DFT results

C1 Cd1 N2 (space group R-3m), under +3.6% shear between [11-20] and [1-100] by HSE06 -> lowest optical phonon at the zone centre (negative if imaginary) 164.3 cm⁻¹
As1 In4 P3 (space group R-3m) by MACE-MPA-0 (machine-learned potential) -> lowest optical phonon at the zone centre (negative if imaginary) 54.19 cm⁻¹
ZrCrN (space group P4/nmm) by GGA-PBEsol -> lowest optical phonon at the zone centre (negative if imaginary) 128.4 cm⁻¹
C1 Fe2 Si2 Y2 (space group C2/m) by PET-OMat-S (machine-learned potential) -> lowest optical phonon at the zone centre (negative if imaginary) 154.4 cm⁻¹
triclinic CaGe2O5, (100)-plane biaxial strain: -2% by PET-OMat-S (machine-learned potential) -> lowest optical phonon at the zone centre (negative if imaginary) 92.34 cm⁻¹
CaLaZn3In (space group P3m1) by MACE-MPA-0 (machine-learned potential) -> lowest optical phonon at the zone centre (negative if imaginary) 47.80 cm⁻¹
In2 Mo1 O8 Te1 (space group Cmmm) by r²SCAN (remark: doubtful) -> lowest optical phonon at the zone centre (negative if imaginary) -251.6 cm⁻¹
Ga1 In1 N4 Sn1 Zn1 (space group Pm) by GGA-PBEsol -> lowest optical phonon at the zone centre (negative if imaginary) 97.45 cm⁻¹
B3 O6 P1 (space group C2) by PET-OMAD-S (machine-learned potential) -> lowest optical phonon at the zone centre (negative if imaginary) -53.65 cm⁻¹
Ir3 Mg1 (space group Imm2), external pressure of 6 GPa by GGA-PBEsol -> lowest optical phonon at the zone centre (negative if imaginary) 124.0 cm⁻¹
Mo1 N3 Ta2 (space group R32), [0001] axis strained uniaxially by -1% by r²SCAN -> lowest optical phonon at the zone centre (negative if imaginary) 197.9 cm⁻¹
Pb2 Sr1 Te3 (space group P-3m1) by GGA-PBEsol -> lowest optical phonon at the zone centre (negative if imaginary) 45.54 cm⁻¹